Relaxed structures from a DFT study of interstitial Cu near the interface of SiO2 on Si3N4

They can include metastable forms and reference structures, such as a clean host or a free molecule. Learned potentials proposed many of the starting structures, and made any amorphous part.

A periodic cell (CuH22N162O150Si194, charge +1), relaxed in HSE06:
529
Lattice="11.3 11.3 0 -11.3 11.3 0 0.0291 0.0511 25.4063" pbc="T T T"
O -4.998 10.147 0.139
O 6.303 10.148 0.138
Si -4.431 8.628 0.245
Si 6.866 8.633 0.258
Si -8.081 9.731 0.314
Si 3.216 9.736 0.31
O -0.807 10.593 0.328
O 10.5 10.603 0.324
O -2.273 17.215 0.349
O -2.282 5.898 0.359
N 1.8 6.479 0.353
N -0.579 7.873 0.437
N 1.789 17.776 0.352
N -0.583 19.173 0.435
Si -1.666 2.264 0.698
Si -1.663 13.562 0.702
O 5.004 5.925 0.794
N -7.109 8.369 0.814
N 4.202 8.376 0.813
O 4.998 17.219 0.786
O -0.215 2.956 0.946
N 1.681 9.271 0.88
N 1.675 20.574 0.878
O -0.217 14.264 0.953
Si 1.156 2.034 1.065
N -7.521 11.148 1.087
N 3.78 11.15 1.088
Si 1.152 13.337 1.069
Si -5.168 16.101 1.086
Si 6.135 16.1 1.082
N -2.998 3.105 1.298
Si 3.482 3.84 1.329
Si -5.789 10.914 1.284
Si 5.51 10.919 1.285
N -3.003 14.412 1.283
Si 3.485 15.138 1.33
Si -1.288 6.619 1.413
Si -1.282 17.923 1.429
N -5.032 12.343 1.617
N 6.272 12.343 1.621
O -8.738 13.85 1.676
O 2.56 13.85 1.677
N -6.204 14.819 1.718
N 5.094 14.817 1.723
N -4.674 7.967 1.828
N 6.632 7.97 1.833
N -2.034 12.187 1.825
N 9.264 12.179 1.825
Si -0.678 11.136 1.886
Si 10.624 11.147 1.894
N -0.092 5.514 2.008
Si 1.527 6.14 1.975
N -0.093 16.815 2.01
Si 1.529 17.44 1.978
Si -3.526 12.907 2.071
Si 7.777 12.908 2.081
N 0.683 0.891 2.216
N 0.677 12.191 2.215
N 2.719 4.97 2.339
N 2.718 16.269 2.339
N -4.186 5.289 2.428
Si -6.265 8.421 2.379
Si 5.035 8.425 2.382
N -4.176 16.591 2.418
Si 1.306 9.2 2.578
Si 1.307 20.501 2.58
Si -5.78 13.461 2.723
Si 5.521 13.462 2.725
Si -3.263 3.902 2.81
N -6.094 10.062 2.799
N 5.208 10.064 2.799
Si -3.259 15.199 2.806
N -0.316 21.08 2.846
N -2.149 7.113 2.895
H -1.027 9.063 2.947
N -0.315 9.779 2.853
Si -7.542 11.027 2.886
Si 3.757 11.028 2.887
N -2.148 18.416 2.899
Si -3.904 6.928 2.955
Si -3.904 18.228 2.961
H -1.031 20.372 2.967
N 1.477 7.55 3.081
N 1.472 18.851 3.08
N -4.222 13.854 3.406
N 7.076 13.853 3.414
Si -0.319 4.623 3.462
H 3.614 6.905 3.472
N -8.915 10.19 3.511
N 2.386 10.19 3.511
Si -0.317 15.92 3.465
H 3.626 18.189 3.47
N -6.991 12.573 3.63
N 4.308 12.572 3.632
N 0.877 3.427 3.739
N -1.807 3.85 3.743
N -6.897 7.492 3.688
N 4.407 7.489 3.686
N 0.878 14.726 3.739
N -1.807 15.15 3.74
Si 0.711 1.697 3.833
Si 2.381 4.241 3.85
Si 0.708 12.994 3.832
Si 2.382 15.54 3.85
H -1.562 1.894 4.113
H -1.57 13.181 4.107
N -0.835 1.277 4.44
N -0.836 12.579 4.445
Si -1.647 6.72 4.533
Si -1.644 18.019 4.539
N -0.141 6 4.644
N -4.478 7.384 4.577
N 6.821 7.382 4.578
N -0.139 17.299 4.644
N 2.414 5.668 4.73
Si 1.342 6.92 4.728
N 2.414 16.967 4.729
Si 1.345 18.22 4.729
N -9.337 12.441 4.9
N 1.961 12.441 4.9
N 3.431 3.526 4.992
N 3.431 14.825 4.993
N -2.869 5.558 5.104
Si -9.407 10.718 5.101
Si 1.892 10.717 5.101
Si -7.774 13.163 5.107
Si 3.525 13.162 5.107
N -2.868 16.858 5.101
Si -6.059 7.207 5.16
Si 5.239 7.204 5.161
H -3.885 13.76 5.205
H 7.417 13.762 5.204
Si -2.274 4.027 5.461
Si -2.275 15.325 5.461
N 0.325 10.411 5.671
N 0.324 21.71 5.668
N -2.039 7.778 5.843
Si -1.019 11.605 5.778
Si 10.281 11.606 5.776
N -2.039 19.078 5.844
Si -3.518 6.851 5.919
Si -3.518 18.149 5.92
Si 3.307 4.989 5.96
N 4.868 5.662 6.015
N -3.239 14.013 5.96
N 8.063 14.013 5.96
Si 3.308 16.289 5.96
N 4.867 16.964 6.016
N 1.858 7.695 6.213
N -8.23 10.139 6.238
N 3.07 10.14 6.238
N 1.857 18.995 6.214
N -2.382 10.679 6.27
N 8.918 10.678 6.269
H -0.467 5.02 6.378
H -5.749 10.666 6.421
H 5.55 10.665 6.423
H -0.468 16.319 6.38
N -6.239 8.273 6.552
N 5.061 8.272 6.551
N -1.137 4.316 6.661
N -7.122 12.83 6.68
N 4.177 12.831 6.681
N -1.14 15.617 6.662
Si -7.946 8.521 6.799
Si 3.353 8.521 6.798
Si -2.009 9.083 6.892
Si -2.009 20.384 6.893
Si -7.021 11.128 6.969
Si 4.278 11.128 6.97
N -0.571 0.848 7.312
N -0.571 12.148 7.314
N 2.283 5.167 7.37
N -4.301 6.553 7.392
Si 0.351 10.636 7.378
N 2.282 16.466 7.37
Si -5.508 16.568 7.429
Si 5.791 16.57 7.43
N -4.3 17.852 7.391
Si 0.351 21.936 7.376
Si -3.833 13.786 7.552
Si 7.467 13.788 7.55
N -5.238 14.841 7.647
N 6.062 14.842 7.648
Si 1.832 6.789 7.742
N -3.61 9.159 7.732
N 7.69 9.159 7.731
Si -3.324 10.893 7.744
Si 7.976 10.894 7.742
Si 1.832 18.088 7.743
Si -4.976 8.133 7.849
Si 6.324 8.133 7.847
N -0.544 9.28 7.946
N -4.507 12.168 7.913
N 6.792 12.169 7.913
N -0.543 20.58 7.945
N -9.672 11.505 8.136
N 1.629 11.506 8.137
Si -6.623 13.844 8.085
Si 4.677 13.845 8.085
Si -1.049 3.794 8.247
Si -1.049 15.094 8.248
N 0.585 3.156 8.266
N 3.167 7.688 8.324
N 0.584 14.457 8.266
N 3.167 18.988 8.325
Si 0.53 1.492 8.406
Si 0.53 12.793 8.407
N -2.373 2.712 8.503
N -2.373 14.012 8.504
Si 1.957 4.061 8.627
Si 1.957 15.361 8.628
N -7.089 10.841 8.695
N 4.211 10.842 8.696
N 4.905 5.54 8.846
N 4.904 16.84 8.848
N 0.585 6.947 8.938
N -8.035 14.383 8.876
N 3.265 14.384 8.877
N 0.584 18.247 8.938
N -2.426 11.159 9.182
N 8.875 11.16 9.179
Si -5.64 11.668 9.232
Si 5.66 11.669 9.232
Si 0.238 8.601 9.296
Si 0.239 19.901 9.295
Si 4.3 7.013 9.437
Si -8.71 10.967 9.427
Si 2.589 10.968 9.429
Si 4.3 18.314 9.44
N -5.681 8.144 9.46
N 5.619 8.143 9.458
N -1.078 4.857 9.591
Si -1.893 12.754 9.577
Si 9.408 12.755 9.576
N -1.079 16.157 9.593
H -6.024 16.281 9.604
H 5.276 16.281 9.605
N -6.208 13.155 9.704
N 5.092 13.156 9.704
N 1.689 9.546 9.859
N 1.689 20.846 9.86
N -0.213 1.263 9.963
N -0.213 12.563 9.965
H -1.923 4.826 10.142
H -1.922 16.123 10.145
N 1.71 4.829 10.159
Si 0.248 5.738 10.201
N 1.71 16.13 10.161
Si 0.248 17.038 10.202
N -4.835 10.646 10.292
N 6.466 10.647 10.291
Si -7.739 13.593 10.41
Si 3.562 13.594 10.411
Si -3.25 11.177 10.671
Si 8.051 11.177 10.669
N -8.895 12.291 10.661
N 2.406 12.292 10.662
Si -5.429 9.136 10.839
Si 5.871 9.136 10.836
N -0.395 8.677 10.887
N -0.395 19.978 10.886
N 3.865 6.49 11.028
H -2.499 7.034 11.036
N -2.86 12.873 10.973
N 8.44 12.873 10.972
N 3.863 17.792 11.032
H -2.5 18.335 11.036
Si 2.928 5.02 11.345
Si 2.927 16.321 11.348
Si 0.651 0.856 11.363
Si 0.65 12.155 11.365
Si 1.173 9.208 11.458
Si 1.173 20.509 11.458
N -7.634 14.772 11.706
N 3.668 14.775 11.707
N -0.128 6.25 11.837
Si -1.326 7.534 11.765
N -0.128 17.552 11.839
Si -1.325 18.834 11.762
O -4.247 8.742 11.916
O 7.053 8.742 11.914
N -6.823 9.166 11.91
N 4.476 9.167 11.905
N -2.592 10.756 12.225
N 8.709 10.755 12.223
Si -7.535 7.635 12.315
Si 3.766 7.634 12.309
N -10.353 10.674 12.267
N 0.949 10.673 12.268
N 2.041 8.014 12.395
N 2.039 19.318 12.401
Si -2.217 12.468 12.483
Si 9.085 12.468 12.481
N -0.512 1.591 12.586
N -0.512 12.889 12.588
O 2.238 5.418 12.773
O 2.235 16.719 12.777
Si 1.156 6.615 12.928
O -5.698 16.034 12.929
O 5.601 16.04 12.938
Si 1.155 17.918 12.933
Si -3.856 9.935 12.994
Si 7.443 9.937 12.989
N -5.207 11.058 13.027
N 6.093 11.058 13.026
Si -6.775 14.829 13.248
Si 4.528 14.832 13.248
N -1.69 8.16 13.316
Si -6.681 10.236 13.308
Si 4.617 10.237 13.303
N -1.687 19.462 13.314
H -1.122 8.976 13.516
O -8.033 11.11 13.51
O 3.269 11.115 13.509
H -1.127 20.286 13.507
O -5.892 13.537 13.585
O 5.412 13.539 13.583
N 4.66 7.051 13.745
O -3.258 12.939 13.662
O 8.044 12.937 13.662
N -6.651 7.052 13.757
Si -9.595 10.745 13.786
Si 1.708 10.742 13.787
Si -5.296 5.964 13.917
O -3.85 6.752 13.895
Si -4.788 12.443 13.946
Si 6.513 12.444 13.944
Si -5.291 17.259 13.904
O -3.843 18.047 13.888
Si 0.119 1.884 14.123
Si 0.117 13.178 14.126
O 1.177 3.092 14.197
O 1.178 14.385 14.199
O 0.842 6.884 14.508
Si -2.888 7.939 14.516
O 0.84 18.188 14.516
Si -2.889 19.24 14.507
O 3.596 3.728 14.609
N -3.725 9.441 14.643
N 7.576 9.441 14.639
O -10.359 11.877 14.61
O 0.938 11.869 14.613
O 3.597 15.026 14.608
O 1.517 9.428 14.675
O 1.5 20.736 14.682
N -6.445 9.547 14.894
N 4.855 9.544 14.887
O -1.043 2.147 15.193
Si -6.784 7.923 15.244
Si 4.523 7.917 15.233
O -1.047 13.447 15.192
O -5.109 5.166 15.327
O -5.104 16.459 15.313
Si 2.24 3.295 15.415
Si 1.537 8.022 15.45
Si 2.245 14.584 15.413
O -4.901 11.832 15.46
O 6.399 11.831 15.459
Si 1.527 19.332 15.457
Si -5.007 10.194 15.62
Si 6.291 10.192 15.611
O 3.056 7.631 15.822
O 3.045 18.949 15.837
O -2.186 7.758 15.958
O -2.189 19.057 15.954
O 2.424 13.175 16.247
O -5.677 7.402 16.336
O 5.635 7.397 16.323
O -8.887 13.183 16.252
O 1.531 4.372 16.452
O 1.535 15.662 16.454
Si -4.972 5.976 16.714
Si -4.974 17.265 16.7
Si -1.05 1.98 16.789
O -0.804 5.789 16.837
Si -1.056 13.278 16.789
O -0.79 17.094 16.836
O 0.833 8.238 16.88
O 0.817 19.555 16.891
Si -2.004 6.791 17.235
O -5.134 9.969 17.234
O 6.164 9.965 17.227
O -2.543 12.837 17.164
O 8.761 12.835 17.16
Si -2.008 18.074 17.213
O 0.087 0.949 17.275
O -3.482 6.107 17.338
O 0.092 12.262 17.271
O -3.479 17.39 17.328
Si 0.212 4.664 17.393
Si -9.606 12.201 17.376
Si 1.697 12.194 17.369
Si 0.215 15.953 17.387
O -0.708 3.355 17.522
O -9.331 10.577 17.505
O 1.975 10.574 17.488
O -0.722 14.662 17.517
O -5.825 16.423 17.742
O 5.476 16.432 17.756
Si 1.227 9.249 18.096
Si 1.248 20.545 18.11
O -6.608 14.09 18.387
O 4.693 14.094 18.389
Si -3.32 13.083 18.545
Si 7.98 13.084 18.536
Si -5.455 10.767 18.61
Si 5.838 10.772 18.595
O -4.013 14.548 18.588
O 7.285 14.543 18.58
O -1.64 7.513 18.656
O -0.196 9.691 18.736
O -4.457 12 18.715
O 6.853 11.988 18.714
O -9.028 12.867 18.737
O 2.27 12.871 18.73
Si -5.487 15.206 18.73
Si 5.815 15.21 18.735
O -1.655 18.8 18.651
O -6.91 11.458 18.757
O 4.389 11.465 18.752
O -0.159 20.965 18.83
O 0.595 5.082 18.892
O 0.594 16.374 18.89
Si -7.463 12.935 19.134
Si 3.832 12.942 19.13
O 2.108 8.4 19.192
O 2.134 19.687 19.19
Si -1.317 8.843 19.543
Si -1.336 20.123 19.526
O -2.244 12.8 19.71
O 9.053 12.792 19.704
O -2.731 9.58 19.777
O 8.573 9.573 19.793
O -5.258 9.834 19.927
O 6.037 9.833 19.915
O 3.856 6.576 20.225
O -5.542 15.927 20.171
O 5.765 15.91 20.184
O 3.848 17.837 20.214
Si 0.746 4.964 20.49
Si 2.511 7.473 20.477
Si 0.757 16.261 20.484
Si 2.533 18.755 20.47
O 1.847 3.804 20.724
O -7.374 13.395 20.679
O 3.921 13.394 20.678
O 1.844 15.104 20.738
Si 7.356 9.857 20.844
O 1.328 6.432 20.913
Si -3.926 9.839 20.853
O 1.309 17.745 20.906
Si 4.842 5.598 21.075
O -0.694 8.745 21.052
Si 4.862 16.895 21.087
O -0.773 19.951 21.112
Si -2.328 12.281 21.238
Si 8.967 12.292 21.231
O -0.638 4.539 21.282
O -0.645 15.891 21.297
Si 3.136 3.231 21.508
O -3.632 11.323 21.494
O 7.668 11.322 21.497
Si 3.145 14.53 21.516
O 10.231 11.326 21.574
O -1.059 11.362 21.616
O 2.878 8.454 21.724
O 2.883 19.73 21.726
O -2.318 2.39 22.036
O 4.002 4.529 21.955
O -5.501 6.528 21.985
O 5.818 6.495 21.991
O -4.033 8.708 22.008
O 7.261 8.707 22
O -2.329 13.708 22.024
O 4.007 15.827 21.962
Si -0.462 9.953 22.138
Cu -1.65 18.539 22.202
Si -0.459 21.268 22.154
O 1.118 21.523 22.328
O 1.116 10.26 22.369
Si -1.249 14.843 22.441
Si -1.248 3.552 22.455
O -8.637 13.759 22.82
O 2.666 13.761 22.827
Si -4.485 7.403 22.878
Si 6.766 7.421 22.88
O -0.008 2.682 22.995
Si -9.105 9.181 22.966
Si 2.184 9.205 22.967
O -0.003 14 22.982
O -3.206 6.488 23.281
O -3.156 17.835 23.255
O -1.168 9.462 23.501
O -1.168 20.742 23.505
O -1.974 15.665 23.646
Si 1.41 2.944 23.685
O -1.975 4.326 23.678
Si 1.414 14.25 23.686
O 1.451 15.931 23.748
O 1.453 4.621 23.752
O 1.276 8.146 23.798
O 1.251 19.445 23.792
O 3.678 6.547 24.013
O 3.669 17.854 24.015
O -8.096 9.82 24.063
O 3.22 9.826 24.063
Si -2.964 5.363 24.435
N -5.189 7.789 24.393
N 6.121 7.768 24.405
Si -2.956 16.654 24.455
Si 2.535 5.508 24.588
Si 2.541 16.808 24.591
H -1.759 1.835 24.731
H -1.75 13.15 24.728
O 1.498 1.89 24.911
O 1.486 13.199 24.912
O -4.373 4.767 25.018
O -4.38 16.099 24.997
Si -6.59 7.168 25.139
Si 4.694 7.165 25.149
Si -1.342 9.271 25.091
Si -1.341 20.58 25.122
O 3.355 4.245 25.187
O 3.346 15.537 25.187
O 8.436 8.884 25.331
Si 1.074 7.996 25.389
O -2.859 8.886 25.355
Si 1.078 19.296 25.396
